Simulation summary

r²SCAN gives Os2ScLu (space group No. 225) a modulus of rigidity of 62 GPa and an elastic modulus (E) of 166 GPa.
r²SCAN+rVV10 predicts that CdBi2CsO6 (space group No. 2) has a modulus of rigidity of 16 GPa and an elastic modulus (E) of 43 GPa.